Simulation summary

formula & symmetry & system & method & remark & result \\
\hline
intermetallic LaYCo & Immm, no. 71 & at 4 GPa & r2SCAN meta-GGA & without LO-TO splitting & highest Γ-point phonon frequency 195 1/cm \\
manganese(II) orthovanadate & P-1, no. 2 & - & PBEsol+SOC & - & calculated energy band gap 0.44 eV \\